[ωB97X-D3(BJ)] gaseous InMe(OtBu), name: (tert-butoxo)(methyl)indium: In-C distance (center to ligand) = 2.184 Å, In-O distance = 2.009 Å, C-In-O angle = 109 degrees
[ωB97X-D3(BJ)] gaseous InMeBr⁺, singlet, cation of: bromo(methyl)indium: In-C distance = 2.085 Å, In-Br distance = 2.338 Å, Br-In-C angle = 180 degrees
[ωB97X-D3(BJ)] gaseous InMeCl⁻, singlet, anion of: chloro(methyl)indium: In-C distance = 2.265 Å, In-Cl distance = 2.575 Å, C-In-Cl angle = 92 degrees
[ωB97X-D3(BJ)] gaseous InMe(OSiMe3)⁻, singlet, anion of: methyl(trimethylsiloxo)indium: In-C distance (center to ligand) = 2.289 Å, In-O distance = 2.150 Å, C-In-O angle = 95 degrees